Relaxed structures from a DFT study of an O vacancy near the interface of HfSiO4 on Si(001)

They can include metastable forms and reference structures, such as a clean host or a free molecule. Learned potentials proposed many of the starting structures, and made any amorphous part.

A periodic cell (H4Hf19O87Si123, charge +2), relaxed in HSE06:
233
Lattice="10.8885 0 0 0 10.8885 0 -1.2979 0.0441 32.6726" pbc="T T T"
O 1.303 3.932 0.082
O 9.336 1.391 0.167
O 3.824 6.72 0.229
Si 5.661 10.219 0.428
Si 0.319 5.198 0.465
Si 7.491 8.662 0.64
Si 8.222 2.475 0.7
Si 2.658 7.862 0.72
Si 10.403 0.298 0.767
Si 2.338 2.865 0.778
Si 4.83 5.837 1.159
Si 6.549 1.203 1.767
Si 9.44 4.145 1.798
Si 3.91 9.494 1.861
Si 6.68 6.91 1.964
Si 9.23 9.542 1.954
Si 1.117 1.382 2.082
Si 3.824 4.018 2.144
Si 1.175 6.7 2.059
Si 8.025 5.426 3.202
Si 5.295 2.596 3.251
Si 10.664 2.808 3.346
Si 5.156 8.145 3.349
Si 10.63 8.139 3.251
Si 2.54 10.846 3.259
Si 7.891 10.889 3.322
Si 2.496 5.435 3.501
Si 3.871 1.32 4.639
Si 9.279 1.394 4.636
Si 6.634 4.05 4.564
Si 9.297 6.791 4.639
Si 1.143 9.497 4.597
Si 6.566 9.512 4.684
Si 1.117 4.053 4.777
Si 3.873 6.807 4.767
Si -0.219 10.89 5.943
Si 2.514 2.668 6.03
Si 7.946 2.734 6.005
Si 5.277 5.397 5.986
Si 10.637 5.458 6.043
Si 7.931 8.135 6.005
Si 2.471 8.183 6.037
Si 5.196 10.865 6.027
Si 6.574 1.364 7.339
Si 3.879 4.066 7.336
Si 9.307 9.53 7.311
Si 1.123 1.324 7.368
Si 9.286 4.084 7.39
Si 1.114 6.815 7.372
Si 6.586 6.774 7.381
Si 3.834 9.529 7.4
Si -0.233 2.709 8.717
Si 5.224 2.72 8.697
Si 2.5 5.439 8.671
Si 5.203 8.146 8.723
Si -0.246 8.181 8.697
Si 7.936 10.877 8.667
Si 7.934 5.432 8.757
Si 2.474 10.882 8.754
Si 9.258 1.347 10.047
Si 1.152 4.091 10.04
Si 3.866 1.381 10.054
Si 6.55 4.069 10.092
Si 3.818 6.79 10.068
Si 9.295 6.832 10.069
Si 1.101 9.506 10.084
Si 6.588 9.527 10.05
Si 5.227 0.016 11.391
Si 7.888 2.678 11.43
Si 2.535 2.763 11.399
Si 5.179 5.446 11.424
Si -0.21 5.467 11.379
Si 2.459 8.143 11.44
Si 7.926 8.171 11.434
Si -0.282 10.873 11.392
Si 1.134 1.365 12.631
Si 9.281 4.099 12.66
Si 3.863 9.542 12.713
Si 3.863 4.104 12.836
Si 1.105 6.788 12.828
Si 6.527 6.816 12.765
Si 9.263 9.543 12.807
Si 6.522 1.339 12.85
Si -0.204 2.74 13.923
Si 2.474 0.03 13.991
Si 7.886 5.388 14.029
Si 5.193 8.229 14.127
Si 5.183 2.729 14.237
Si 2.5 5.459 14.201
Si -0.288 8.161 14.158
Si 7.879 10.851 14.208
Si 9.341 1.439 15.292
Si 1.072 4.031 15.401
Si 9.113 6.816 15.412
Si 1.179 9.561 15.382
Si 3.686 1.373 15.492
Si 3.885 6.859 15.535
Si 6.631 4.071 15.552
Si 6.534 9.488 15.656
Si -0.097 0.189 16.594
Si -0.48 5.297 16.565
Si 5.658 5.87 16.689
Si 8.373 2.972 16.77
Si 7.337 7.551 16.837
Si 2.756 8.515 16.794
Si 4.907 10.773 16.799
Si 2.026 2.445 16.862
O 9.384 4.196 17.223
O 0.927 1.267 17.368
O 3.858 9.629 17.506
H 10.027 10.32 17.613
O 0.327 6.179 17.659
O 5.356 0.799 18.085
O 8.186 2.072 18.087
H 5.295 5.519 18.083
O 2.358 3.005 18.342
O 2.083 8.207 18.256
O 7.631 7.587 18.45
Hf 0.558 7.205 19.27
O 3.121 0.66 19.575
Si 4.752 1.015 19.56
O 9.889 8.61 19.741
O -0.369 0.502 19.821
Hf 3.17 9.435 19.828
Hf 8.785 1.78 19.943
Hf 1.466 2.103 19.913
O 9.779 5.935 19.976
O 5.04 2.484 20.135
O -0.161 3.287 20.114
O 4.12 7.762 20.096
O 4.247 5.087 20.178
O 7.445 0.462 20.31
O 1.885 6.316 20.341
Hf 8.228 7.368 20.304
O 1.239 9.283 20.266
O 8.292 3.695 20.45
Si -0.256 9.892 20.473
O 5.153 10.57 20.46
Si 9.694 4.438 20.683
Si 3.46 6.406 20.718
Si 4.172 3.644 20.894
O 2.653 3.164 21.044
O 7.56 9.044 21.25
Si 6.572 10.406 21.422
O 7.007 6.297 21.57
O 1.335 0.968 21.864
O 3.107 9.753 22.027
O -0.647 9.933 22.038
O 9.283 1.682 22.116
O 9.951 4.782 22.256
O 3.595 6.582 22.302
O 9.247 7.405 22.326
O 4.866 3.895 22.375
O 5.695 9.275 22.589
Si 2.597 0.282 22.675
O 6.861 0.583 22.664
O 3.8 1.301 22.894
Si 7.959 1.695 23.112
Hf 6.518 5.09 23.131
Si 9.611 6.07 23.18
Hf 7.313 8.052 23.164
Hf -0.248 0.43 23.28
O 7.25 3.131 23.299
Hf 4.089 8.221 23.286
O 5.713 6.99 23.836
Hf 4.577 2.682 24.032
O 8.186 5.904 23.979
O 2.03 8.013 24.018
O 1.778 10.908 24.069
O -0.037 6.224 24.185
O 8.835 1.04 24.364
O 7.798 9.151 24.677
Si 1.274 6.845 24.858
O 5.727 1.47 25.023
O 5.589 4.453 24.987
O -0.313 10.075 24.963
O 3.903 9.258 25.145
O 3.001 3.112 25.182
O 2.352 5.662 25.177
Hf 1.644 9.469 25.685
Hf 8.775 10.369 25.797
Si 2.465 4.334 26.062
O 0.925 7.694 26.192
Si 5.846 1.246 26.588
Si 4.467 9.416 26.651
O 1.083 4.189 26.913
Hf 5.838 4.547 26.91
O 4.885 0.039 26.997
O 7.329 0.721 26.998
O 9.712 1.181 27.036
O 5.653 8.393 27.077
O 5.61 2.672 27.317
O 3.596 4.554 27.29
O 1.069 10.578 27.25
O 3.147 9.169 27.535
O 8.908 9.262 27.457
O 7.698 4.758 27.587
Si 0.088 0.722 27.871
O 5.224 6.113 28.303
O 1.025 1.966 28.422
Si 5.759 7.658 28.531
Hf 8.286 1.131 28.742
Hf 0.52 4.045 28.735
O 9.485 3.215 28.904
Si 8.598 4.627 28.919
Si 8.401 8.94 28.941
O -0.942 5.602 29.011
O 7.315 7.714 28.991
O 3.459 0.807 29.105
Hf 3.572 5.04 29.216
O -0.691 0.3 29.265
O 7.744 10.293 29.542
Si 2.234 1.675 29.575
O 1.626 5.724 29.572
O 4.74 8.294 29.597
Hf 3.323 9.71 29.646
O 6.995 2.22 29.733
O 2.371 3.329 29.741
O -1.163 8.51 29.866
O 1.559 8.813 29.856
O 5.036 4.09 30.018
O 7.629 4.673 30.221
Hf 0.11 7.006 30.345
Si 6.485 3.528 30.512
O 1.492 0.737 30.673
Hf 0.181 10.098 30.759
O 3.86 10.195 31.556
O -0.918 6.04 31.707
H 6.619 8.187 31.985
O 0.568 8.289 32.007
O 6.277 3.273 32.078
O -0.99 10.629 32.176
H 1.853 2.282 32.39

A periodic cell (H4Hf19O87Si123, charge +1, net moment 1 μB), relaxed in HSE06:
233
Lattice="10.8885 0 0 0 10.8885 0 -1.2979 0.0441 32.6726" pbc="T T T"
O 1.257 3.915 0.089
O 3.7 6.75 0.069
O 9.299 1.401 0.176
Si 0.296 5.192 0.482
Si 5.66 10.216 0.451
Si 4.878 5.703 0.607
Si 8.183 2.476 0.711
Si 2.631 7.863 0.712
Si 7.462 8.624 0.655
Si 10.377 0.31 0.757
Si 2.319 2.864 0.788
Si 6.524 1.206 1.783
Si 9.399 4.155 1.797
Si 6.521 6.857 1.869
Si 3.888 9.489 1.858
Si 9.209 9.539 1.932
Si 3.852 4.097 2.012
Si 1.085 1.385 2.079
Si 1.16 6.702 2.064
Si 7.949 5.457 3.14
Si 5.245 2.639 3.196
Si 10.606 8.145 3.237
Si 2.514 10.848 3.244
Si 10.637 2.817 3.339
Si 5.157 8.135 3.317
Si 7.88 10.889 3.315
Si 2.519 5.417 3.443
Si 6.605 4.059 4.53
Si 3.845 1.346 4.604
Si 9.258 1.4 4.628
Si 9.245 6.797 4.597
Si 1.121 9.5 4.586
Si 1.113 4.076 4.739
Si 3.858 6.81 4.73
Si 6.533 9.514 4.658
Si 10.651 0.008 5.932
Si 2.488 2.681 6.007
Si 7.916 2.746 5.981
Si 5.255 5.405 5.963
Si 10.609 5.468 5.999
Si 7.904 8.146 5.985
Si 2.456 8.18 6.012
Si 5.178 10.887 5.994
Si 6.551 1.375 7.322
Si 3.859 4.073 7.317
Si 1.087 6.82 7.344
Si 9.286 9.534 7.295
Si 1.107 1.334 7.352
Si 9.268 4.095 7.361
Si 6.566 6.779 7.362
Si 3.818 9.54 7.368
Si 2.477 5.446 8.649
Si 7.916 10.886 8.649
Si -0.253 2.719 8.697
Si 5.205 2.73 8.683
Si 7.92 5.44 8.737
Si -0.263 8.188 8.681
Si 5.185 8.157 8.701
Si 2.46 10.887 8.733
Si 3.851 1.386 10.04
Si 9.242 1.355 10.032
Si 1.135 4.097 10.025
Si 3.799 6.799 10.048
Si 6.571 9.533 10.035
Si 6.536 4.077 10.077
Si 9.281 6.837 10.054
Si 1.088 9.512 10.068
Si 5.213 0.022 11.38
Si 7.875 2.685 11.419
Si 2.52 2.768 11.386
Si -0.224 5.473 11.368
Si 5.165 5.456 11.408
Si 2.446 8.151 11.428
Si 7.913 8.178 11.422
Si -0.295 10.881 11.379
Si 1.123 1.371 12.624
Si 9.27 4.105 12.653
Si 3.853 9.548 12.707
Si 6.51 1.344 12.841
Si 3.852 4.111 12.824
Si 1.093 6.793 12.818
Si 6.515 6.822 12.757
Si 9.252 9.549 12.797
Si -0.213 2.747 13.918
Si 2.465 0.035 13.987
Si 7.876 5.394 14.025
Si 5.186 8.237 14.124
Si 5.174 2.737 14.23
Si 2.491 5.466 14.194
Si -0.299 8.166 14.151
Si 7.868 10.856 14.202
Si 9.331 1.444 15.286
Si 1.067 4.035 15.4
Si 9.104 6.82 15.411
Si 1.171 9.563 15.379
Si 3.68 1.378 15.49
Si 3.878 6.867 15.532
Si 6.624 4.074 15.553
Si 6.528 9.491 15.661
Si -0.106 0.192 16.586
Si -0.486 5.301 16.562
Si 5.649 5.875 16.689
Si 8.37 2.972 16.773
Si 7.335 7.552 16.85
Si 2.752 8.523 16.797
Si 4.903 10.783 16.805
Si 2.02 2.445 16.863
O 9.378 4.2 17.222
O 0.92 1.267 17.357
O 3.853 9.639 17.514
H 10.017 10.329 17.61
O 0.319 6.182 17.662
O 5.353 0.809 18.095
O 8.197 2.072 18.092
H 5.279 5.522 18.08
O 2.356 2.995 18.348
O 2.083 8.211 18.262
O 7.636 7.574 18.465
Hf 0.57 7.195 19.277
O 3.133 0.662 19.596
Si 4.764 1.016 19.577
O -0.348 0.491 19.827
O 9.903 8.599 19.753
Hf 3.181 9.434 19.841
Hf 8.804 1.768 19.947
Hf 1.485 2.108 19.938
O 9.792 5.925 19.99
O -0.144 3.284 20.131
O 4.131 7.758 20.096
O 5.057 2.478 20.171
O 4.28 5.081 20.213
O 7.468 0.445 20.311
O 1.908 6.3 20.331
Hf 8.237 7.351 20.322
O 1.255 9.269 20.288
O 8.306 3.682 20.452
Si -0.242 9.881 20.484
O 5.172 10.567 20.467
Si 9.703 4.428 20.699
Si 3.479 6.402 20.727
Si 4.197 3.642 20.938
O 2.673 3.172 21.063
O 7.574 9.032 21.259
Si 6.591 10.4 21.432
O 7.029 6.276 21.601
O 1.353 0.968 21.878
O 3.131 9.765 22.04
O -0.633 9.928 22.047
O 9.301 1.677 22.116
O 9.955 4.773 22.272
O 3.6 6.592 22.309
O 9.266 7.398 22.335
O 4.878 3.894 22.425
O 5.714 9.275 22.598
Si 2.617 0.291 22.695
O 6.88 0.59 22.663
O 3.801 1.328 22.925
Si 7.982 1.696 23.118
Hf 6.539 5.081 23.192
Si 9.631 6.067 23.196
Hf 7.33 8.046 23.178
Hf -0.229 0.421 23.296
O 7.293 3.138 23.322
Hf 4.106 8.223 23.303
O 5.725 6.989 23.852
O 8.212 5.914 24.008
O 2.056 8.006 24.036
Hf 4.56 2.699 24.1
O 1.796 10.907 24.083
O -0.004 6.214 24.183
O 8.859 1.035 24.364
O 7.818 9.157 24.674
Si 1.294 6.844 24.88
O 5.714 1.452 25.034
O -0.291 10.069 24.967
O 5.605 4.447 25.056
O 2.372 5.67 25.225
O 3.929 9.256 25.153
O 3.003 3.128 25.264
Hf 1.679 9.464 25.711
Hf 8.802 10.364 25.807
Si 2.467 4.358 26.144
O 0.922 7.702 26.199
Si 5.865 1.217 26.598
Si 4.481 9.383 26.669
O 1.063 4.216 26.948
O 7.362 0.718 26.983
O 9.746 1.179 27.024
Hf 5.8 4.525 27.007
O 4.934 10.882 27.021
O 5.649 8.333 27.074
O 1.107 10.605 27.244
O 5.609 2.632 27.332
O 3.576 4.577 27.385
O 8.928 9.239 27.446
O 3.142 9.16 27.527
O 7.668 4.746 27.647
Si 0.122 0.74 27.871
O 1.052 1.983 28.434
O 5.206 6.124 28.412
Si 5.767 7.664 28.563
Hf 8.323 1.109 28.739
Hf 0.528 4.058 28.781
O 9.5 3.208 28.912
Si 8.425 8.917 28.935
Si 8.606 4.615 28.957
O -0.945 5.598 29.042
O 7.334 7.699 28.987
O 3.487 0.826 29.095
O -0.662 0.296 29.25
Hf 3.591 5.027 29.359
O 7.771 10.273 29.525
Si 2.258 1.677 29.587
O 1.613 5.71 29.618
O 4.787 8.389 29.601
Hf 3.327 9.743 29.685
O 7.053 2.162 29.766
O 2.378 3.321 29.804
O 5.098 3.97 29.897
O -1.139 8.5 29.855
O 1.582 8.791 29.906
O 7.653 4.627 30.271
Hf 0.133 7.009 30.401
Si 6.513 3.469 30.519
O 1.53 0.691 30.651
Hf 0.176 10.09 30.775
O 3.867 10.222 31.57
O -0.929 6.044 31.727
H 6.599 8.234 31.971
O 0.47 8.352 32.045
O 6.226 3.243 32.073
O -1.023 10.704 32.131
H 1.764 2.235 32.374

A periodic cell (H4Hf19O87Si123, charge +1, net moment 1 μB), relaxed in HSE06:
233
Lattice="10.8885 0 0 0 10.8885 0 -1.2979 0.0441 32.6726" pbc="T T T"
O 9.299 1.409 0.127
O 1.266 3.86 0.088
O 3.726 6.723 0.063
Si 5.716 10.131 0.447
Si 0.332 5.16 0.469
Si 8.18 2.503 0.631
Si 4.9 5.674 0.626
Si 2.649 7.822 0.714
Si 7.506 8.562 0.691
Si 10.367 0.333 0.762
Si 2.324 2.808 0.787
Si 6.54 1.198 1.721
Si 9.405 4.144 1.772
Si 3.903 9.463 1.843
Si 6.521 6.827 1.906
Si 9.235 9.531 1.934
Si 3.855 4.064 2.001
Si 1.076 1.375 2.105
Si 1.179 6.668 2.065
Si 7.964 5.43 3.144
Si 5.257 2.609 3.171
Si 10.63 8.125 3.232
Si 2.523 10.824 3.234
Si 10.628 2.814 3.342
Si 5.166 8.127 3.328
Si 7.884 10.888 3.289
Si 2.53 5.38 3.443
Si 6.614 4.029 4.521
Si 3.855 1.328 4.59
Si 9.258 1.387 4.622
Si 9.257 6.784 4.591
Si 1.138 9.477 4.585
Si 6.541 9.516 4.649
Si 1.111 4.064 4.743
Si 3.864 6.787 4.726
Si -0.229 10.88 5.92
Si 2.495 2.663 5.996
Si 7.92 2.726 5.983
Si 5.266 5.384 5.953
Si 10.614 5.46 6.003
Si 7.912 8.139 5.971
Si 2.467 8.157 6.012
Si 5.183 10.878 5.992
Si 1.114 1.318 7.343
Si 6.553 1.361 7.324
Si 3.865 4.058 7.308
Si 1.094 6.807 7.347
Si 6.574 6.767 7.349
Si 9.294 9.522 7.288
Si 9.272 4.081 7.357
Si 3.826 9.524 7.363
Si 2.485 5.431 8.646
Si 7.923 10.872 8.645
Si -0.245 2.705 8.689
Si 5.208 2.719 8.682
Si 7.925 5.429 8.731
Si 5.194 8.142 8.694
Si -0.258 8.177 8.679
Si 2.466 10.872 8.727
Si 9.248 1.344 10.026
Si 3.855 1.373 10.036
Si 1.141 4.083 10.02
Si 3.807 6.787 10.043
Si 6.578 9.519 10.031
Si 6.54 4.069 10.072
Si 9.286 6.826 10.051
Si 1.093 9.502 10.065
Si 7.88 2.676 11.413
Si 2.525 2.756 11.384
Si 5.17 5.446 11.406
Si -0.218 5.462 11.363
Si 2.452 8.139 11.423
Si 7.918 8.165 11.42
Si -0.289 10.871 11.375
Si 5.218 10.898 11.374
Si 1.127 1.361 12.622
Si 9.275 4.095 12.649
Si 3.856 9.538 12.703
Si 6.514 1.335 12.835
Si 3.857 4.101 12.821
Si 1.099 6.782 12.814
Si 6.52 6.812 12.756
Si 9.257 9.539 12.793
Si -0.209 2.737 13.915
Si 2.469 0.027 13.985
Si 7.882 5.385 14.022
Si -0.292 8.156 14.146
Si 5.187 8.227 14.12
Si 5.179 2.727 14.227
Si 2.496 5.457 14.192
Si 7.873 10.848 14.195
Si 9.336 1.434 15.283
Si 1.071 4.027 15.397
Si 9.111 6.812 15.408
Si 1.176 9.554 15.376
Si 3.683 1.371 15.49
Si 6.629 4.066 15.55
Si 3.881 6.858 15.533
Si 6.53 9.485 15.652
Si -0.102 0.183 16.584
Si -0.48 5.293 16.561
Si 5.657 5.869 16.686
Si 8.375 2.965 16.769
Si 7.339 7.551 16.839
Si 2.755 8.516 16.798
Si 4.905 10.773 16.8
Si 2.021 2.438 16.863
O 9.384 4.191 17.221
O 0.922 1.259 17.357
O 3.857 9.63 17.513
H 10.023 10.321 17.61
O 0.329 6.17 17.663
O 5.356 0.796 18.093
O 8.201 2.064 18.09
H 5.292 5.518 18.08
O 2.081 8.212 18.263
O 2.351 2.988 18.351
O 7.638 7.59 18.454
Hf 0.57 7.195 19.271
O 3.129 0.657 19.591
Si 4.759 1.012 19.569
O 9.908 8.611 19.741
O -0.344 0.498 19.832
Hf 3.181 9.433 19.849
Hf 8.799 1.771 19.946
Hf 1.475 2.098 19.934
O 9.785 5.933 19.977
O -0.147 3.286 20.127
O 4.132 7.755 20.088
O 5.048 2.476 20.157
O 4.263 5.079 20.211
O 7.453 0.458 20.315
O 1.902 6.308 20.342
Hf 8.239 7.376 20.309
O 1.258 9.274 20.294
O 8.304 3.685 20.441
Si -0.238 9.885 20.483
O 5.161 10.569 20.474
Si 9.699 4.436 20.684
Si 3.475 6.407 20.729
Si 4.185 3.636 20.925
O 2.667 3.153 21.068
O 7.567 9.048 21.265
Si 6.58 10.409 21.437
O 7.026 6.305 21.567
O 1.347 0.965 21.896
O -0.639 9.921 22.044
O 9.303 1.654 22.124
O 3.124 9.759 22.06
O 9.944 4.782 22.257
O 3.608 6.604 22.31
O 9.267 7.411 22.329
O 4.878 3.883 22.406
O 5.703 9.283 22.616
Si 2.602 0.28 22.718
O 6.869 0.598 22.667
O 3.792 1.299 22.999
Si 7.979 1.695 23.124
Hf 6.559 5.074 23.126
O 7.341 3.167 23.246
Si 9.627 6.075 23.183
Hf 7.327 8.056 23.182
Hf -0.254 0.409 23.3
Hf 4.103 8.217 23.334
O 5.729 6.997 23.845
O 8.202 5.931 23.989
O 2.025 7.985 24.029
Hf 4.607 2.706 24.094
O 1.76 10.882 24.096
O -0.018 6.199 24.182
O 8.841 1.032 24.383
O 7.789 9.155 24.706
Si 1.294 6.801 24.873
O 5.92 1.596 25.006
O 5.682 4.464 24.966
O -0.345 10.039 24.973
O 2.363 5.626 25.201
O 3.881 9.173 25.235
O 3.149 3.152 25.353
Hf 1.581 9.433 25.686
Hf 8.752 10.368 25.853
Si 2.583 4.39 26.211
O 0.93 7.646 26.207
Si 5.866 1.311 26.575
Si 4.423 9.557 26.71
O 4.709 0.235 26.78
Hf 5.984 4.538 26.894
O 7.286 0.691 27.072
O 9.721 1.152 27.071
O 1.226 4.156 27.058
O 5.596 2.701 27.333
O 5.715 8.773 27.308
O 0.969 10.427 27.293
O 3.707 4.788 27.376
O 8.843 9.247 27.51
O 7.864 4.623 27.587
O 3.179 9.226 27.657
Si 0.102 0.678 27.913
O 5.555 6.232 27.965
O 1.158 1.842 28.385
Si 5.806 7.72 28.527
Hf 8.313 1.201 28.787
Hf 0.722 3.945 28.901
Si 8.748 4.564 28.944
O 9.616 3.144 29.015
O -0.796 5.54 29.042
Si 8.402 9 29.031
O 3.593 0.737 29.163
Hf 3.843 5.663 29.216
O 7.248 7.853 29.204
O -0.673 0.324 29.318
O 4.472 7.719 29.53
Si 2.311 1.555 29.611
O 1.788 5.699 29.605
O 7.803 10.376 29.635
O 6.984 2.343 29.662
Hf 3.198 9.683 29.742
O 5.132 4.392 29.905
O -1.166 8.472 29.89
O 1.512 8.625 29.885
O 2.25 3.11 30.041
O 7.743 4.72 30.214
Hf 0.196 6.943 30.351
O 1.664 0.341 30.538
Si 6.501 3.664 30.456
Hf 0.095 9.979 30.795
O 4.003 9.993 31.537
O -0.852 6.002 31.714
O 6.249 3.318 31.999
H 6.626 8.172 32.001
O 0.474 8.32 32.063
O -0.991 10.725 32.159
H 1.729 2.107 32.389

A periodic cell (H4Hf19O87Si123), relaxed in HSE06:
233
Lattice="10.8885 0 0 0 10.8885 0 -1.2979 0.0441 32.6726" pbc="T T T"
O 1.203 3.909 0.082
Si 4.826 5.68 0.093
O 9.254 1.411 0.176
Si 0.262 5.195 0.489
Si 5.654 10.233 0.466
Si 7.432 8.609 0.637
Si 10.356 0.33 0.719
Si 8.135 2.478 0.706
Si 2.58 7.878 0.685
Si 2.294 2.87 0.765
Si 6.389 6.778 1.678
Si 6.499 1.209 1.797
Si 3.902 4.174 1.816
Si 9.356 4.16 1.78
Si 3.866 9.48 1.838
Si 9.197 9.536 1.885
Si 1.059 1.391 2.058
Si 1.146 6.702 2.061
Si 5.191 2.685 3.12
Si 7.866 5.479 3.053
Si 5.149 8.083 3.233
Si 10.581 8.147 3.212
Si 2.486 10.845 3.216
Si 10.607 2.818 3.315
Si 7.876 10.878 3.291
Si 2.556 5.391 3.354
Si 3.821 1.364 4.549
Si 6.572 4.066 4.479
Si 9.192 6.793 4.536
Si 9.239 1.397 4.608
Si 1.096 9.499 4.563
Si 6.51 9.481 4.595
Si 1.12 4.084 4.675
Si 3.842 6.8 4.68
Si 7.886 2.751 5.94
Si 5.234 5.405 5.93
Si 10.589 5.468 5.931
Si 5.161 10.883 5.926
Si 10.632 10.895 5.913
Si 2.466 2.681 5.971
Si 7.88 8.141 5.951
Si 2.441 8.17 5.97
Si 1.091 1.335 7.326
Si 6.527 1.366 7.279
Si 3.839 4.071 7.286
Si 9.255 4.095 7.313
Si 1.062 6.815 7.3
Si 6.546 6.776 7.333
Si 3.803 9.541 7.321
Si 9.263 9.529 7.268
Si 2.453 5.445 8.617
Si 7.895 10.886 8.621
Si -0.273 2.721 8.666
Si 5.186 2.724 8.652
Si 7.909 5.436 8.704
Si -0.279 8.183 8.652
Si 5.167 8.16 8.669
Si 2.447 10.884 8.702
Si 3.835 1.382 10.017
Si 9.225 1.354 10.007
Si 1.117 4.094 10.001
Si 6.524 4.072 10.047
Si 3.78 6.799 10.019
Si 9.266 6.833 10.031
Si 1.075 9.509 10.043
Si 6.553 9.531 10.012
Si -0.239 5.47 11.35
Si 5.197 0.02 11.362
Si 7.861 2.683 11.402
Si 2.504 2.766 11.367
Si 5.152 5.456 11.383
Si 2.432 8.149 11.411
Si 7.898 8.175 11.402
Si -0.308 10.88 11.359
Si 1.111 1.368 12.613
Si 9.257 4.103 12.641
Si 6.502 6.819 12.744
Si 3.842 9.545 12.697
Si 6.495 1.34 12.826
Si 3.841 4.111 12.807
Si 1.08 6.788 12.803
Si 9.238 9.545 12.782
Si -0.224 2.747 13.911
Si 2.455 0.033 13.982
Si 7.864 5.393 14.019
Si -0.312 8.159 14.138
Si 5.178 8.237 14.122
Si 5.163 2.736 14.219
Si 2.482 5.466 14.185
Si 7.851 10.849 14.192
Si 9.316 1.438 15.272
Si 1.061 4.034 15.397
Si 9.092 6.817 15.411
Si 1.162 9.552 15.368
Si 3.674 1.378 15.488
Si 3.868 6.87 15.532
Si 6.616 4.069 15.55
Si 6.521 9.487 15.673
Si -0.122 0.18 16.565
Si -0.493 5.3 16.563
Si 5.638 5.87 16.688
Si 8.366 2.961 16.776
Si 2.742 8.528 16.807
Si 4.896 10.791 16.819
Si 2.007 2.436 16.864
Si 7.331 7.541 16.875
O 9.372 4.194 17.215
O 0.907 1.254 17.319
O 3.843 9.647 17.519
H 10.005 10.324 17.598
O 0.306 6.177 17.671
O 5.342 0.819 18.112
O 8.209 2.062 18.097
H 5.257 5.506 18.075
O 2.072 8.215 18.269
O 2.34 2.97 18.355
O 7.64 7.544 18.49
Hf 0.578 7.178 19.293
O 3.145 0.664 19.628
Si 4.775 1.018 19.607
O -0.332 0.471 19.836
O 9.913 8.578 19.775
Hf 3.188 9.436 19.879
Hf 8.822 1.747 19.957
Hf 1.511 2.12 19.988
O 9.804 5.908 20.018
O 4.14 7.755 20.09
O 5.075 2.469 20.227
O -0.125 3.28 20.164
O 7.488 0.422 20.319
O 4.325 5.074 20.268
O 1.938 6.277 20.321
O 1.266 9.245 20.322
Hf 8.238 7.32 20.361
O 8.32 3.662 20.455
Si -0.233 9.864 20.503
O 5.188 10.561 20.482
Si 9.707 4.412 20.729
Si 3.502 6.398 20.741
Si 4.235 3.642 21.011
O 2.698 3.191 21.093
O 7.582 9.013 21.277
Si 6.607 10.39 21.452
O 7.047 6.25 21.664
O 1.37 0.972 21.897
O 9.313 1.674 22.116
O 3.156 9.787 22.063
O -0.624 9.923 22.064
O 9.947 4.76 22.303
O 3.603 6.616 22.318
O 9.28 7.387 22.356
O 4.889 3.898 22.508
O 5.729 9.272 22.619
Si 2.64 0.313 22.725
O 6.896 0.594 22.67
O 3.795 1.377 22.966
Si 8.003 1.695 23.131
Si 9.649 6.062 23.226
Hf 7.34 8.036 23.205
Hf -0.209 0.412 23.319
Hf 6.551 5.069 23.312
Hf 4.119 8.226 23.34
O 7.327 3.138 23.372
O 5.731 6.988 23.894
O 8.24 5.925 24.06
O 2.078 8.012 24.057
O 1.816 10.912 24.105
Hf 4.533 2.72 24.215
O 0.034 6.21 24.185
O 8.885 1.027 24.363
O 7.835 9.166 24.678
Si 1.316 6.85 24.907
O -0.269 10.065 24.975
O 5.642 1.383 25.073
O 5.611 4.421 25.18
O 3.959 9.241 25.187
O 2.406 5.699 25.273
O 2.997 3.165 25.377
Hf 1.716 9.466 25.743
Hf 8.83 10.363 25.822
O 0.917 7.72 26.209
Si 2.495 4.424 26.26
Si 5.876 1.153 26.632
Si 4.497 9.3 26.718
O 7.414 0.741 26.961
O 9.794 1.205 26.994
O 1.049 4.296 26.991
O 5.59 8.166 27.1
O 5.057 10.754 27.103
Hf 5.692 4.471 27.195
O 1.17 10.677 27.221
O 5.583 2.552 27.367
O 8.939 9.215 27.434
O 3.567 4.649 27.502
O 3.122 9.156 27.536
O 7.591 4.738 27.77
Si 0.174 0.801 27.85
O 1.096 2.039 28.436
Hf 8.376 1.123 28.727
O 5.161 6.145 28.705
Si 5.758 7.666 28.658
Hf 0.552 4.106 28.827
O 9.521 3.217 28.924
Si 8.449 8.912 28.934
Si 8.607 4.612 29.022
O 7.343 7.713 29.017
O 3.526 0.88 29.073
O -0.953 5.608 29.095
O -0.614 0.322 29.212
O 7.827 10.286 29.508
Si 2.293 1.71 29.594
O 4.853 8.57 29.614
Hf 3.631 5.053 29.73
O 1.597 5.715 29.689
Hf 3.323 9.819 29.715
O 7.122 2.109 29.814
O 5.163 3.848 29.769
O -1.105 8.508 29.838
O 2.387 3.328 29.913
O 1.606 8.791 29.969
O 7.686 4.574 30.362
Si 6.532 3.414 30.522
Hf 0.162 7.025 30.468
O 1.581 0.654 30.603
Hf 0.169 10.103 30.758
O 3.868 10.292 31.587
O -0.959 6.076 31.757
H 6.575 8.312 31.928
O 6.146 3.21 32.062
O 0.354 8.438 32.088
O -1.044 10.805 32.063
H 1.664 2.193 32.333
O 2.241 6.823 32.565
